| compound | symmetry | case | method | result | observed |
|---|---|---|---|---|---|
| V2C (vanadium carbide) | P-3m1 | - | GGA-PBEsol | mass density 5.918 g/cm3; average nearest-neighbor distance 2.012 Å; cell parameter a 2.868 Å; lattice constant c 4.487 Å; avg. NN distance at the V site (3 neighbors) 2.012 Å | density 5.75 g/cm³ (Mo2C type, x-ray), a = 2.906, c = 4.597 Å (Mo2C type, pseudohexagonal) |
| ordered Ta0.5Nb0.5P | Imm2 | - | GGA-PBE | mass density 8.735 g/cm3; average nearest-neighbor distance 2.542 Å; cell parameter a 3.322 Å; b 6.678 Å; lattice constant c 5.755 Å; avg. NN distance at the P site (6 neighbors) 2.543 Å | - |
| ZrSnGe2O8 | Cmmm | - | GGA-PBEsol | mass density 6.093 g/cm3; average nearest-neighbor distance 1.934 Å; cell parameter a 6.510 Å; b 6.617 Å; lattice constant c 6.115 Å; avg. NN distance at the Zr site (6 neighbors) 2.071 Å | - |
| B1 LaAs | - | +3% biaxial strain parallel to (001) | GGA-PBE | mass density 5.681 g/cm3; average nearest-neighbor distance 3.070 Å; d_min(As–first shell) 3.070 Å; maximum first-shell As–neighbour separation r_max 3.191 Å; εzz (z normal to the (001) plane) -0.899 % | - |